{"formula": "As2 Ga3 P1", "sg": "#25", "case": "+2% biaxial strain in the (100) plane", "xc": "PET-OMat-S (machine-learned potential)", "atomic volume [Å³ per atom]": 23}
{"formula": "TaNbAsP", "sg": "Imm2", "case": "+2.4% biaxial strain in the (001) plane", "xc": "DFT (PBE)", "atomic volume [Å³ per atom]": 17}
{"formula": "Mo3WTe8", "sg": "Imm2", "case": "-2% biaxial strain in the (010) plane", "xc": "r²SCAN+rVV10", "hole effective mass (harmonic mean over directions) [mₑ]": 0.668, "E_strain [meV/atom]": 10.67, "avg. in-plane stress (+ = tension) [GPa]": -3.325}
{"formula": "In3 Sb1 Te6", "case": "2D sheet", "xc": "r²SCAN+SOC", "remark": "doubtful: it includes the strain energy of another functional's geometry", "heat of formation [eV per atom]": -0.3}
{"formula": "Co1 Ru1 Si2", "sg": "#123", "case": "at 6 GPa", "xc": "DFT (PBEsol)", "atomic volume [Å³ per atom]": 11}
{"formula": "VTa2NbO8", "sg": "Cmmm", "xc": "DFT (PBEsol)", "electronic density of states near the Fermi level (within about 0.4 eV) [states/eV per atom]": 0.485, "spin polarization around the Fermi energy [%]": 23.40, "maximum local spin moment [Bohr magnetons]": 2.029}
{"formula": "cubic K₃Bi", "xc": "DFT (PBEsol)", "calculated Eg [eV]": 0.3}
{"formula": "LiOH", "sg": "P4/nmm", "case": "-2.4% uniaxial strain along [110], other dimensions held", "xc": "PBEsol+D3(BJ)", "calculated Eg [eV]": 4.3}